We ran r²SCAN+U on V2NaO5 [Pmn21, #31] and found that its θ_CW is -45 K. When Zn3Ti2Sc3 [Immm, #71] is calculated with DFT (r2SCAN) (remark: With all its spins parallel, the crystal lies 8.0 meV per spin above this order in r2SCAN, which is far less than in the model. So its spins don't follow the model, and none of these values can be relied on), the θ_CW is -110 K. We ran r²SCAN+U+rVV10 on Tl2Ni(H2P2O7)2·2H2O [P-1] and found that its θ_CW is -0.30 K. When MoSn2F8 [P-1, #2] is calculated with r²SCAN+U+rVV10, the θ_CW is 1.0 K.